Computed values

NiW2Ti in F-43m; r²SCAN; cell volume per atom 15 Å3/atom
YMo2N5 in P-1; r²SCAN; cell volume per atom 11 Å3/atom
ZnCr2 in Cmme; r²SCAN; cell volume per atom 14 Å3/atom
MoGeBi in I4/mmm; r2SCAN+rVV10; cell volume per atom 22 Å3/atom
BiGeNbSe6 in P1; r2SCAN+rVV10; cell volume per atom 27 Å3/atom
TiNiYS5 in P1; r2SCAN+rVV10; cell volume per atom 20 Å3/atom
ErScO3 in Pnma; HSE; cell volume per atom 12 Å3/atom
MoCa3O5 in Cc; r²SCAN; cell volume per atom 13 Å3/atom